Simulation summary

Q: What does r2SCAN+rVV10 + SOC give for Ge on Ga's site in free-standing monolayer GaS (remark: such values missed their lab check)?
A: The E(0/1+) - E_VBM is 1.81 eV, the E_CBM - E(0/1+) is 0.99 eV, the defect level ε(+1/0) with respect to the vacuum level is -4.68 eV, the E(1−/0) - E_VBM is 2.23 eV, the E_CBM - E(1−/0) is 0.57 eV and the defect level ε(0/-1) with respect to the vacuum level is -4.26 eV.

Task: estimate the PBEsol on rescaled r2SCAN geometries result for a free-standing 0.64 nm thick (001) film of TiSi2 (Fddd) (with a the shortest axis and c the longest, 3 atomic layers, with 5.1 Cl atoms/nm² adsorbed in an ordered layer on the top face, 300 K, current along [1-10]) (remark: not checked against measurements).
Answer: conductance per unit width in the ballistic limit 4.98 G₀/nm, ballistic conductance per unit cross-sectional area 0.606 ×10¹⁵ S/m², ballistic G/A as a fraction of the bulk value 0.971, conductivity normalised by its bulk value at the same constant τ 0.452 and ballistic conductance relative to the clean film along the same crystal direction 1.19

Q: What does r2SCAN + Boltzmann transport (3- and 4-phonon and isotope scattering) give for zinc-blende AlAs (F-43m) (300 K, relaxation-time approximation)?
A: The cut-off frequency below which phonon modes account for 10% of the lattice heat conduction is 0.96 THz, the cut-off frequency below which phonon modes account for 50% of the lattice heat conduction is 2.6 THz and the cut-off frequency below which phonon modes account for 90% of the lattice heat conduction is 3.7 THz.

Task: estimate the HSE result for antimony adatom on free-standing single-layer 1T-HfSe2 (remark: a charge is only barely stable).
Answer: preferred charge state when the Fermi level lies at the middle of the band gap 1 e, q_max (stable charge states) 2 e and most negative stable charge state -1 e

Task: estimate the LAK on r2SCAN geometries result for an O atom (bonded to 2 In and 1 Ga at 1.83 to 2.16 Å) in amorphous phase of In-Ga-Zn-O with 2:2:1 cation stoichiometry (defect-free, quenched sample 1) (remark: such values missed their lab check; a learned potential made the glass).
Answer: ¹⁷O QCC (C_Q) 4.35 MHz

Q: What does r2SCAN-D4//ωB97X-D3(BJ) give for the reaction of MoO2Cl2 with N2H4 to form MoO2(NH2NH)Cl and HCl in the gas phase (remark: the same calculation in ωB97M-V missed its lab check on transition metals' reaction enthalpies)?
A: The Δ_rH(298 K) is 14.0 kJ mol⁻¹.

Task: estimate the transition-state theory on r2SCAN+rVV10 result for the reaction Si-O + H2O → Si-OH + H-O of one molecule with one Si-O bond in amorphous MgSiO3 (at one 1.6 Å bond picked for a low transition state, with the attacked Si bonded to 4 O, and the leaving O to 1 Si and 3 Mg at angles of 116°, 118° and 139° to the bond) (remark: not checked against measurements; a learned potential made the glass; other bonds change too; may be several orders of magnitude too high; the search is unsure in glasses with a metal; rough, as the saddle's unstable mode wasn't resolved; the attacked bond doesn't fully break; counted from a lower form of the glass; no tunnelling or back reaction).
Answer: log10(r/s⁻¹) for the per-bond rate r at 25 °C and an equilibrium gas pressure of 1 bar -7.4

Task: estimate the ωB97M-V//ωB97X-D3(BJ) result for gaseous SeO2Br (name: bromodioxoselenium) (remark: not checked against measurements; spin-contaminated).
Answer: first vertical ionization energy 10.97 eV